Simulation summary

| Compound | System | Method | Remark | Si-H bond length in the transition state (breaking bond) [Å] | Imaginary frequency of the transition state (magnitude, rigid slab) [1/cm] | q_Bader(ads) at the TS [e] | ZPE correction to the forward barrier [eV] |
|---|---|---|---|---|---|---|---|
| H transfer to the surface (SiH₂Cl₂* → SiHCl₂* + H*) on the Si-terminated NiSi₂(111) slab with a preadsorbed Cl layer of 8.7 atoms nm⁻² | surface cell area 1.15 nm² | rev-vdW-DF2 | the surface itself rearranges | 2.12 | 833 | -0.33 | -0.07 |
| SiH₃CH₃(ads) → SiH₂CH₃(ads) + H(ads) on Ti₅Si₃(0001) with mixed Si/Ti termination | - | rev-vdW-DF2 | the program warned about an electronic state; it probably has a faster way to split | 2.81 | 240 | -1.24 | -0.04 |
| decomposition of surface-bound Si₂H₆ to surface-bound SiH₃SiH₂ and H on Si-terminated IrSi(011) (b < a < c) bearing an Si precoverage of 7.6 per nm² | surface cell area 1.57 nm² | rev-vdW-DF2 | - | 1.67 | 106 | -0.23 | -0.05 |
| H transfer to the surface (SiH₃CH₃* → SiH₂CH₃* + H*) on the Si-terminated NbSi₂(101̄2) slab with a preadsorbed F layer of 16.3 atoms nm⁻² | surface cell area 1.53 nm² | rev-vdW-DF2 | the layer has a lower arrangement that the search missed; the surface itself rearranges; the layer rearranges into a higher form than its reference, and a lower one may exist; may include a further rebuilding of the surface | 2.05 | 386 | -0.04 | -0.03 |
| SiH₂I₂* dissociation to SiHI₂* and H* on the Ni/Si-terminated NiSi(111) surface at a preadsorbed I coverage of 5.2 nm⁻² | surface cell area 1.16 nm² | rev-vdW-DF2 | the layer rearranges into a higher form than its reference, and a lower one may exist | 1.72 | 93 | -0.08 | -0.07 |
| surface reaction SiHCl₃(ads) → SiCl₃(ads) + H(ads) on Co/Si-terminated CoSi(100) initially covered with CO at 3.4 per nm² | surface cell area 1.17 nm² | rev-vdW-DF2 | an earlier saddle may be higher | 3.14 | 24 | -0.55 | -0.04 |